HF-mediated Si–N bond cleavage in the Si(NH2)2(OH)-NHSiH3 cluster model of SiN_x in water (6 further explicit waters, etchant at 1 mol/L, associative path) was studied in PBE0-D3(BJ)/SMD//B3LYP-D4 (remark: this method missed its lab check), where its Gibbs energy of the third intermediate relative to the separated reactants (adduct, 25 °C) equals -47.4 kJ/mol, its Gibbs energy of the fourth transition state relative to the separated reactants (Si-F forms, 25 °C) equals -6.1 kJ/mol, its Gibbs energy of the fourth intermediate relative to the separated reactants (adduct, 25 °C) equals -54.5 kJ/mol, its Gibbs energy of the fifth transition state relative to the separated reactants (H transfer, 25 °C) equals -28.5 kJ/mol, its Gibbs energy of the fifth intermediate relative to the separated reactants (adduct, 25 °C) equals -29.3 kJ/mol and its Gibbs energy of the sixth intermediate relative to the separated reactants (adduct, 25 °C) equals -24.7 kJ/mol.